{"formula": "CaZnGe", "sg": "P63/mmc", "xc": "r2SCAN meta-GGA", "principal EFG component V_zz at the Zn site [×10²¹ V/m²]": 9.64, "η_Q(Zn)": 0.00, "absolute value of eQV_zz/h at the zinc nucleus [MHz]": 28.4, "highest-frequency Zn NQR line [MHz]": 8.53}
{"formula": "MgCN2", "sg": "R-3m", "xc": "r2SCAN meta-GGA", "incompressibility [GPa]": 106}
{"formula": "Sr2Ir3ZnSn4", "sg": "P-4m2", "case": "193Ir Mössbauer spectrum", "xc": "r2SCAN meta-GGA", "average isomer shift relative to Ir metal [mm/s]": 0.10}
{"formula": "TlBe2VF8", "sg": "R-3", "xc": "r2SCAN+U", "nearest-neighbour bond length d(Be–F) [Å]": 1.49, "nearest-neighbour bond length d(V–F) [Å]": 1.94, "nearest-neighbour bond length d(Tl–F) [Å]": 2.90}
{"formula": "MgAu12Zn6", "sg": "R-3", "xc": "r2SCAN meta-GGA", "absolute value of eQV_zz/h at the zinc nucleus [MHz]": 5.09, "highest-frequency Zn NQR line [MHz]": 1.42}
{"formula": "CaAg3Al2", "sg": "P6/mmm", "xc": "r2SCAN meta-GGA", "PDOS(E_F) of calcium 3d orbitals per eV per atom of Ca": 0.50, "PDOS(E_F) of silver 4d orbitals per eV per atom of Ag": 0.047, "PDOS(E_F) of aluminum 3p orbitals per eV per atom of Al": 0.42}
{"formula": "Y10NiCd3", "sg": "P6_3/mmc", "xc": "r2SCAN meta-GGA", "volume [Å^3/atom]": 28}
{"formula": "BaSrNi3", "sg": "P3m1", "xc": "r2SCAN+rVV10", "volume [Å^3/atom]": 26}
{"formula": "CeFeSi2", "sg": "P-1", "xc": "r2SCAN meta-GGA", "logarithmic volume derivative of the magnetic moment": 5.69, "bulk modulus under hydrostatic loading [GPa]": 87.9}
{"formula": "Ru2Rh2Pt", "sg": "P-3m1", "xc": "r2SCAN meta-GGA", "Fermi-level DOS including spin-orbit effects [per eV per atom]": 0.98, "cohesive energy per atom with spin-orbit coupling (SOC) [eV per atom]": 5.60}
{"formula": "C6H2N2S2", "sg": "P-1", "xc": "r2SCAN+rVV10", "effective electron mass at 17° to the [10−1] direction [mₑ]": 2.4, "effective electron mass at 6° to the [1−11] direction [mₑ]": 3.2, "effective electron mass at 13° to the [111] direction [mₑ]": 6.5}
{"formula": "titanium oxybromide (TiOBr)", "sg": "Pmmn", "xc": "r2SCAN+U+rVV10", "elastic stiffness constant C44 [GPa]": 11.2, "elastic stiffness constant C55 [GPa]": 15.5, "elastic stiffness constant C66 [GPa]": 47.0}